DFT results

We ran transition-state theory on r2SCAN+rVV10 on the reaction O-H* + SnMe(NMe2)3 → O-Sn(NMe2)3* + CH4 (first ligand exchange) on SiO<sub>2</sub>(101) (α-cristobalite, 4.9 single silanols/nm²) (1.63 nm² cell) (remark: this method missed its lab check on barriers; a barrierless path may exist) and found that its log10 of the rate constant (s⁻¹) for reaction from the adsorbed state at 100 °C is -4.4, its log10 of the rate constant (s⁻¹) for reaction from the adsorbed state at 200 °C is -0.8, its log10 of the rate constant (s⁻¹) for reaction from the adsorbed state at 300 °C is 1.6 and its log10 of the rate constant (s⁻¹) for reaction from the adsorbed state at 400 °C is 3.3.